Sr2FeSbO6 in P21/c, at 300 K by r2SCAN+U → phonon frequency at 50% of cumulative κ_lat (grain size 100 nm) 94 cm⁻¹, phonon frequency at 90% of cumulative κ_lat (grain size 100 nm) 347 cm⁻¹